Computed values

Calculations on LaNdB8C4 (I4/mmm) with DFT (LDA) (remark: not the ground state) yield an enthalpy of formation of -0.01 eV/atom.
With PET-OMat-S (machine-learned potential), we obtain for Hf5NbN6 (C2/m) (-0.75% biaxial strain in the (001) plane) a strain energy of 1.713 meV atom⁻¹ and a ⟨σ∥⟩ (tension positive) of -3.190 GPa.
With DFT-PBEsol, we obtain for ordered IrNiGe0.75Si1.25 (Pm) a mean radius of the first coordination shell around the iridium site of 2.510 Å.
Calculations on CuGaO2 (Cmc2_1) ((001) plane strained biaxially by +1.5%) with rev-vdW-DF2 (remark: doubtful) yield a D(E) averaged from about 0.2 eV below to about 0.2 eV above EF of 0.111 states/eV per atom.